HSE06 hybrid DFT run on Zn7Al in I4/mmm finished: computed band gap = 0.00 eV
r²SCAN+SOC run on HfPd2Cu in I4/mmm, (100) surface plane, 3.9-Å-thick slab finished: computed band gap = 0.00 eV
HSEsol run on TiV6Mo5 in Cmmm, (010) surface plane, 12.9-Å-thick slab finished: computed band gap = 0.00 eV
HSE06 hybrid DFT run on La3FeGa3Ge2 in P-62m, (10-10) surface plane, 12.3-Å-thick slab finished: computed band gap = 0.00 eV
HSE06 hybrid DFT run on Ta6VFe in I4/mmm, (100) surface plane, 8.9-Å-thick slab finished: computed band gap = 0.00 eV
r2SCAN meta-GGA run on Pt3Pd2Ga in C2/m, (010) surface plane, 8.4-Å-thick slab finished: computed band gap = 0.00 eV
TASK run on Ag2TeI6 in R-3 finished: computed band gap = 2.03 eV
HSE12 run on Ba3CoC4 in P-1 finished: computed band gap = 0.00 eV
HSE06 hybrid DFT run on TiMo in Pmmn, (010) surface plane, 8.9-Å-thick slab finished: computed band gap = 0.00 eV
HSE12s run on BaSr2In3 in P4/mmm, (110) surface plane, 8.6-Å-thick slab finished: computed band gap = 0.00 eV
HSE06 hybrid DFT run on Sc2HfGe2 in P4/mbm, (100) surface plane, 7.1-Å-thick slab finished: computed band gap = 0.00 eV
HSE06+D3(BJ) run on ordered WS1.5Te0.5 in C2/m, 2D form, layer number N = 1 finished: computed band gap = 2.08 eV